Calculated properties

ZB GaAs, Pd-on-Ga substitution (Pd_Ga), charge -1, spin 1, about C3v symmetry, nucleus: Ga with 4 As at 2.45 to 2.47 Å, 3.95 Å from the atom with the most spin, mean of 6 alike
functional: r2SCAN on HSE06 geometries
remark: the ground state is unsure; sensitive to the k-mesh; the isotropic part lacks core polarization; in a test radical the isotropic part was over 25% off the all-electron value
isotropic ⁶⁹Ga hyperfine coupling a: 24.7 MHz
axial ⁶⁹Ga hyperfine coupling b (A∥ = a + 2b): 2.78 MHz